Simulation summary

| crystal | space group | method | electron effective mass for density of states calculations [m0] | effective density of states for electrons at T = 300 K [cm^-3] | energy of the next conduction band above the lowest one [eV] | valence-band hole effective mass [m0] | valence-band density-of-states effective mass [m0] | effective density of states for holes at T = 300 K [cm^-3] |
|---|---|---|---|---|---|---|---|---|
| Nb₂Te₃O₁₁ | P2₁2₁2 | r2SCAN | 13 | 1.2e+21 | 0.00 | 1.9 | 4.9 | 2.7e+20 |